the gas-phase ligand exchange Al(C2H5)Cl2 + Zn(C2H5)2 → Al(C2H5)2Cl + Zn(C2H5)Cl by collision-limit rate theory on ωB97M-V//ωB97X-D3(BJ) (remark: not checked against measurements; no saddle was found, and the real rate may be far lower) => log10 of an upper bound on the rate constant in cm³ molecule⁻¹ s⁻¹ (100 °C, high-pressure limit) -9.7, log10 of an upper bound on the rate constant in cm³ molecule⁻¹ s⁻¹ (200 °C, high-pressure limit) -9.8, log10 of an upper bound on the rate constant in cm³ molecule⁻¹ s⁻¹ (300 °C, high-pressure limit) -9.8, log10 of an upper bound on the rate constant in cm³ molecule⁻¹ s⁻¹ (400 °C, high-pressure limit) -9.8
reaction Pt(CH3)3(Cp)* → Pt(CH2)(CH3)2(Cp)* + H* on Pt(111) by harmonic transition-state theory on RPBE//rev-vdW-DF2 => log10 of the reaction probability per collision from the gas (300 °C) -14.0
InP (indium monophosphide) in No. 216, V_In at the In core of the 90° Shockley partial dislocation, Burgers vector 1/6⟨112⟩, line along ⟨110⟩, glide plane (111), core structure: glide set, with the double-period reconstruction, one defect per 16.7 Å of line by HSE06 on r2SCAN geometries (remark: the same calculation in r2SCAN missed its lab check in Si; includes the potential of a charged line, which depends on the cell; a neighbour fills the vacancy at the core or in the bulk) => binding energy to the dislocation (positive if they attract, Fermi level 0.82 eV above the valence band) 2.30 eV, binding energy to the dislocation (positive if they attract, Fermi level 1.35 eV above the valence band) 1.21 eV
adsorbate-free W (110) facet, C atom (bonded to H and 2 C, and to 3 W of the surface) of intact adsorbed ZrCp(NMe2)3, at a coverage of 0.88/nm² by r2SCAN ΔSCF on r2SCAN+rVV10 geometries (remark: its lab check passed, but had no case like this; partly dissociated, with a bond stretched by over 18%) => core-level C 1s binding energy (from the Fermi level, calibrated to one measured line) 284.67 eV
thermal ALD of CoSi2 on Si-terminated CoSi2(111) from CoH(PF3)4, then Si2Cl6, then H2, doses: 10 Pa for 2 s then 100 Pa for 10 s then 100 Pa for 10 s, with 5 s purges by a mean-field microkinetic model on optB88-vdW//rev-vdW-DF2 (worse than guessing on published processes) (remark: this model missed its lab check; growth from the precursor alone may be false; unlimited, CVD-like growth from an endless supply of gas, off the film's composition; the precursor alone deposits more if its residues can form a compound) => net Co growth per cycle (400 °C) 1.2 atoms/nm², net Si growth per cycle (400 °C) 0.74 atoms/nm²
interstitial H in non-crystalline In-W oxide of metal ratio In:W = 14:1 by HSE06 (relaxed in HSE06) (remark: a learned potential made the glass; not checked against measurements; the RPA puts such levels lower in energy; single trapped electrons weren't searched, and may be lower in hybrids; some of its traps are shallow in r2SCAN, and may ionise in a larger cell) => standard deviation over sites of the transition level (+1/-1) 0.17 eV, standard deviation over sites of the transition level (+1/-1, after any downhill hop at each charge) 0.15 eV
zincblende Si₀.₅Ge₀.₅ in No. 216, Si-site B complexed with the Si vacancy, ordered alloy, total magnetic moment 0 μB for q = +1 and 1 μB for q = 0 by DD-r2SCAN (remark: the same atoms are lower as another defect; such values missed their lab check) => vertical emission energy if radiative (electron capture at charge +1) 0.91 eV, vertical photoionization energy (hole release from charge +1) 0.18 eV
the sixth transition state in the aqueous cleavage of the Si-N bond of SiF2-NH in the ring SiF2NH(SiH2NH)3 (a cluster model of silicon nitride) by water (helped by H3PO4), 3 further explicit waters, etchant at 1 mol/L, associative path; at this point: 3 H transfers by B3LYP-D4/C-PCM => Si-N distance (bond to the leaving group) 1.929 Å, magnitude of the imaginary frequency 318 cm-1
the gas-phase ligand exchange RuHCl3 + BH3 → RuH2Cl2 + BH2Cl by ωB97M-V//ωB97X-D3(BJ) (remark: not checked against measurements; a ground state's spin is unsure; one step's saddle wasn't found in DFT) => transition-state enthalpy at 298 K (relative to the separated reactants, triplet path, step 2 of 2) -91.1 kJ/mol
diamond cubic Si in Fd-3m, In on Si's site next to Te on Si's site, net spin 0 μB at charge +1 and 1 μB at charge 0 by r2SCAN + one-dimensional multiphonon theory with HSE06 coupling (remark: depends on the cell's size; near or past the s-wave limit, so it only shows fast capture; such values missed their lab check badly, and real capture can be far faster) => direct multiphonon capture cross-section at 300 K (electron capture at charge +1) 4.7e-13 cm²
Ti vacancy in a stack of amorphous HfO2 between TiN(001) electrodes with 5.2 more O per nm², depth in electrode 4.3 Å (from interface 1), coordination 6 N, sheet density 8.6×10¹³ cm⁻² by LAK (remark: one site in one model; only its sign was checked against measurements) => shift of the electron barrier (positive if the effective work function rises) 0.06 eV
gaseous IrMeF2, name: difluoro(methyl)iridium by binary-encounter-Bethe (BEB) theory on G0W0 levels//ωB97X-D3(BJ) (remark: not checked against measurements) => peak total electron-impact ionization cross section 11.5 Å², electron energy at the peak of the ionization cross section 88 eV
hydroxylated rutile SnO2(110), with 4.7 terminal OH and 4.7 bridging OH per nm², reaction OH* + AcOH → OAc* + H2O (surface group's replacement), 1.29 nm² cell by RPBE//r2SCAN+rVV10 (remark: not checked against measurements; sensitive to the slab's thickness) => adsorption energy before reaction (negative if bound) -0.10 eV, reaction energy (from the separated reactants to the separated products) 0.13 eV, reaction energy (from the separated reactants to the adsorbed products, before desorption) 0.39 eV, desorption energy of the gaseous product -0.26 eV
O-covered Mo(110) (0.50 ML, threefold sites, 2×1), surface O atom (bonded to 3 Mo, and to Hf of the adsorbate; 0.2 Å above the adsorbate-free surface's top heavy atom; one of 2 alike) beside reacted Hf(OtBu)4 (split into C12H27HfO3 (on O) and C4H9O (on Mo)), at a coverage of 0.55/nm² by r2SCAN on r2SCAN+rVV10 geometries (remark: other products may be lower) => Bader charge of O (ground state) -1.20 e, Bader charge of O (with the core hole, counting its charge) -0.81 e, range of the initial-state O 1s shifts over the like atoms (highest less lowest) 0.07 eV
Si₂N₂O (disilicon dinitride oxide) in No. 36, Si-site B complexed with N-site C, charge 0, atom: C with 1 B at 1.62 Å and 2 Si at 1.87 Å, part of the defect by r²SCAN => Bader charge of C (ground state) -1.67 e
polar orthorhombic (Pca21) ZrO2 with Y on 3.12% of the cation sites and V on 3.12% of the cation sites, stress-free, one quasi-random Zr30YVO64 cell, uniform polarization reversal with oxygen crossing the cation planes, through Pbcm by r2SCAN+rVV10 => volume per cation site (at the transition state) 33.05 Å³, theoretical band gap (at the transition state) 2.09 eV
initially bare Cu2O(111), after adsorbing 0.8 HCl per nm², 1.24 nm² cell by HSE06//r2SCAN+rVV10 (remark: a rebuilt layer, which a real surface needn't reach) => highest occupied level of the slab's upper half (relative to vacuum) -5.54 eV, lowest unoccupied level of the slab's upper half (relative to vacuum) -5.07 eV
single interstitial Sn atom in a-TiO₂, defect charge +2, E_F at mid-gap, mean over cells (lowest-energy site in each) by DD-PBE0 on r2SCAN geometries (remark: not checked against measurements; a learned potential made the glass) => solution energy (against a free Sn atom) -4.67 eV
alpha-quartz silicon(IV) oxide in No. 154, Si-site Hf complexed with Si-site Zr, charge -1, spin 1/2, about C1 symmetry, nucleus: O with 2 Si at 1.61 to 1.62 Å, 3.58 Å from the atom with the most spin by PBEsol on HSE06 geometries (remark: a lower, rearranged state exists) => isotropic ¹⁷O hyperfine coupling a -18.3 MHz, axial ¹⁷O hyperfine coupling b (A∥ = a + 2b) -0.94 MHz, quadrupole coupling eQVzz/h of ¹⁷O -4.99 MHz, net spin on the atom (in its Voronoi cell) 0.030 electrons
gaseous SiF(OMe)2, name: fluorodimethoxosilicon by binary-encounter-Bethe (BEB) theory on G0W0 levels//ωB97X-D3(BJ) (remark: this method missed its lab check) => peak total electron-impact ionization cross section 13.1 Å²
surface-bound C₂H₅ on the mixed Al/Ru-terminated (110) plane of RuAl, surface cell area 1.01 nm² by rev-vdW-DF2 => work function (7.9 per nm²) 3.32 eV, mean Bader charge per adsorbate (7.9 per nm²) -0.43 e, work function (8.9 per nm²) 3.60 eV, mean Bader charge per adsorbate (8.9 per nm²) -0.41 e
initially clean Ge(100)-p(2×2) with buckled dimers after adsorption of 0.8 S atoms per nm², reaction H2S(g) → S(surface) + H2(g), 1.28 nm² surface cell by RPBE//r2SCAN+rVV10 (remark: r2SCAN+rVV10 missed its lab check on metals) => mean reaction energy (from zero up to this coverage) -0.32 eV
Al (aluminium) in No. 225, kink in the A-type step on the (111) surface, kinked (659) surface without reconstruction, kink separation 9.9 Å, terraces of width 9.4 Å, 8-coordinate aluminum atom counting bonds up to 3.41 Å by GGA-PBEsol => outward displacement from the bulk site (normal to the vicinal surface) -0.02 Å, mean change in its bond lengths from the bulk -0.2 %
O-substituted AlN (P63mc, N-site dopant fraction 1.39%, dopant density 6.7×10²⁰ cm⁻³), periodic neutral impurities, r2SCAN lattice of the undoped host, spin-orbit coupling neglected by TASK on r2SCAN geometries (remark: the same calculation in HSE06 missed its lab check) => rise of the absorption edge (undoped host with as many electrons in rigid bands) 0.800 eV, optical effective mass (undoped host with as many electrons in rigid bands) 0.453 m_e, unscreened plasma energy (undoped host with as many electrons in rigid bands) 1.43 eV